Simulation summary

β-silicon nitride, hydrogen in an interstitial position adjacent to hydrogen in an interstitial position, net spin 1 μB at charge -1 and 0 μB at charge -2, in a metastable form at charge -2 by HSE06 (remark: one charge is never the lowest (negative U); the pair isn't bound at some charges; from an extrapolated curve; such barriers missed their lab check, and real ones can be far lower) -> non-radiative electron-capture barrier by Marcus theory, starting from charge state -1 0.27 eV, classical hole-capture energy barrier from the crossing of the configuration-coordinate curves, initial charge -2 2.23 eV, activation barrier for capture of a hole at charge -2, Marcus model 1.74 eV
α-Al2O3 [R-3c], La on Al's site next to a vacancy of O, net spin 1 μB at charge -1 and 0 μB at charge -2 by HSE06 (remark: the spin is unsure) -> total mass-weighted distortion ΔQ (-1/-2) 1.67 amu^½ Å, largest single-atom relaxation between charge states -1 and -2 0.15 angstrom
diamond cubic Si [Fd-3m], S on Si's site next to Sn on Si's site, in its lowest form at each charge by HSE06 -> transition level ε(+2/+1) measured from the VBM 0.59 eV, pressure coefficient of the (+2/+1) transition level relative to the valence band maximum -3 meV/GPa, pressure dependence of the (+2/+1) level depth below EC, d(EC − ET)/dP -14 meV/GPa
clean monoclinic ZrO2 (-111) surface, reaction SiH(NMe2)3 → SiH(NMe2)2* + NMe2* (dissociative adsorption), 1.33 nm² cell by r²SCAN+rVV10 -> top of the slab's occupied states referenced to vacuum before the step -6.88 eV, lowest unoccupied energy level of the starting slab with respect to vacuum -2.72 eV, dipole change Δp along the outward normal, adsorbed products vs. surface before the step 0.52 e Å
HfZrO4 [Pc], Ta on Hf's site next to interstitial O, polar orthorhombic phase, Hf and Zr in alternate (001) planes, charge -1, atom: O with 1 Ta at 2.04 Å, 2 Zr at 2.10 to 2.12 Å and 5 O at 2.29 to 2.52 Å, part of the defect by r²SCAN -> net Bader charge on O in the ground state -1.22 e
polar orthorhombic (Pca21) Hf0.5Zr0.5O2 with Ce on 12.5% of the cation sites, clamped to the polar phase's (111) plane at -2% biaxial strain, in its own lowest orientation, one quasi-random Hf14Zr14Ce4O64 cell by HSE06 on r²SCAN+rVV10 geometries (remark: not checked against measurements) -> highest occupied state relative to that of the polar Pca2_1 film (anion alignment) 0.00 eV, CBM relative to the polar Pca21 film's CBM, anion-aligned 0.00 eV
interstitial O near the SiO2 interfaces with the +c and −c polar faces of 4H-SiC (interface model 3), 4.6 Å into the 4H-SiC from interface 1, the Si face, (0001), of 4H-SiC against SiO2, bonded to 1 C + 1 Si at charge 0, bonded to 3 Si at charge -2 by TASK (remark: one site in one model; a metastable level in HSE06; the same calculation in HSE06 missed its lab check) -> defect level (-1/-2) above EV of 4H-SiC 1.70 eV
Pt(cyclo[C(CH2)CHCHCHCH])(ads) on platinum (111) by rev-vdW-DF2 (remark: an adsorbate's ring lies on the surface, and has nearly left its metal) -> Bader charge on the adsorbate (net) 0.13 e, adsorption-induced work function shift Δφ for a surface area of 1.29 nm² per adsorbate -1.21 eV, highest harmonic wavenumber of the adsorbate 3100 1/cm
amorphous In-Ga oxide (In:Ga = 1:1), In atom (bonded to 5 O at 2.01 to 2.51 Å), defect-free, quenched sample 6 by LAK on r²SCAN geometries (remark: such values missed their lab check, which had only other elements; a learned potential made the glass) -> ¹¹⁵In nuclear quadrupole coupling constant (C_Q) -249 MHz
a bilayer of WSSe (S-W-Se from the bottom) on WSSe (Se-W-S from the bottom) midway between AbA BcB and AbA CaC stacking, under a vertical pressure of 1 GPa, sites lettered from the bottom, anions in capitals by LDA (remark: not checked against measurements) -> stacking energy (enthalpy) relative to AbA BcB 26.57 meV per unit cell, interlayer spacing d (between the facing atomic planes) 2.912 angstrom
shorted Hf0.5Zr0.5O2-based FeCAP (Pca21 phase, (111) orientation) with Pt(111) electrodes, 6 cation planes thick, ordered alloy, fcc Pt strained to fit the film, abrupt single-domain model, polarization counted from cubic fluorite, with 1/2 O added and 1/2 H added for each outermost cation at its top interface, polarized toward the top interface by PBEsol with a finer k-mesh on r²SCAN+rVV10 geometries (remark: the same calculation in HSE06 missed its lab check; an electrode reconstructed) -> electron barrier Φe at the interface with negative bound polarization charge 2.19 eV, electron injection barrier at the electrode to which the polarization points 2.43 eV, Schottky barrier for holes ΦBp (P away from the contact) 1.83 eV, hole barrier height for polarization directed toward the interface 1.58 eV
gaseous NiCpH, name: (cyclopentadienyl)hydridonickel by binary-encounter-Bethe (BEB) theory on G0W0 levels//ωB97X-D3(BJ) (remark: not checked against measurements) -> total electron-impact ionization cross section at 70 eV 15.1 Å², total electron-impact ionization cross section at 100 eV 15.1 Å², total electron-impact ionization cross section at 200 eV 12.7 Å², total electron-impact ionization cross section at 500 eV 7.94 Å², total electron-impact ionization cross section at 1000 eV 4.98 Å²